Simulation summary

* Sc$_2$GeS$_4$ (Pnma): HSE06 with spin–orbit coupling undoped Seebeck coefficient α at 900 K (scattering rate ∝ DOS) 591 μV/K
* GeSi$_7$ (P$\bar{4}$3m): HSE06 with spin–orbit coupling undoped Seebeck coefficient α at 600 K (scattering rate ∝ DOS) -267 μV/K, undoped Seebeck coefficient α at 900 K (scattering rate ∝ DOS) -99 μV/K
* Be$_5$Pt (F$\bar{4}$3m): r2SCAN with spin–orbit coupling (remark: The undoped crystal's own electrons and holes change the coefficient by 10 μV/K or more up to 10¹⁹ per cm³ at 300 K, up to 10²⁰ at 600 K and up to 10²⁰ at 900 K, and the second set's often at heavier doping and lower temperature too. Those values hang on the gap, and on giving electrons and holes the same relaxation time. HSE06 gives these bands a gap of 0.31 eV) undoped Seebeck coefficient α at 300 K (scattering rate ∝ DOS) 111 μV/K, undoped Seebeck coefficient α at 600 K (scattering rate ∝ DOS) 126 μV/K, undoped Seebeck coefficient α at 900 K (scattering rate ∝ DOS) 110 μV/K
* Bi3ScS6 (R-3): HSE06 with spin–orbit coupling undoped Seebeck coefficient α at 900 K (scattering rate ∝ DOS) -368 μV/K